crystal; case; theory; minimum Ga–As bond length [Å]; maximum Ga–As bond length [Å]; gallium–oxygen bond distance to the adsorbate [Å]
clean (110) surface of GaAs; "surface Ga atom (bonded to 3 As, and to O of the adsorbate; 0.5 Å below the adsorbate-free surface's top heavy atom; one of 2 alike) beside intact adsorbed MoO2Cl2, adsorbed at a surface density of 0.74 × 10¹⁴ per cm²"; r2SCAN+rVV10; 2.43; 2.46; 2.14